Formula  Symmetry  Case  Theory  Remark  Result
GaAl2P3  Cc  uniaxial [100] strain of -2%  LDA  -  mean atomic volume 19.9 Å^3/atom
Al4SiC4  P6_3mc  uniaxial [0001] strain of -1%  HSE06  -  average Poisson strain 0.110 %
GaBP2  P-4m2  -  PBEsol  -  Hill shear modulus 83.68 GPa; Young's modulus (Voigt–Reuss–Hill average) 203.1 GPa; C11 236.1 GPa; C12 35.17 GPa; C13 73.39 GPa
C9H6FNO3Te  P-1  -  r2SCAN+D3(BJ)  -  mean atomic volume 10.8 Å^3/atom
Al3S4  C2/m  -  r2SCAN  -  density of states within about 0.2 eV of the Fermi energy 0.158 states/eV per atom
Nb2BiN6  C2/m  -  MACE-MPA-0 (machine-learned potential)  doubtful: it relaxed to a cell whose proportions differ from the given one's by over 8%  bulk modulus B 114 GPa
AuTaS3  Cmcm  at 4 GPa  r2SCAN  -  cell parameter a 3.346 angstrom; b-axis length 14.10 angstrom; unit-cell edge length c 7.596 angstrom; crystallographic density Dx 8.790 g/cm³; avg. NN distance rNN 2.437 angstrom; shortest S–X distance (X in the first shell) 2.341 angstrom
Zr5NbSi4  P4/m  -  r2SCAN  -  reflectance (589 nm) 49.83 %; index of refraction at 589 nm 3.225; extinction coefficient k at 589 nm 2.804; index of refraction at 193 nm 2.204; extinction coefficient k at 193 nm 2.414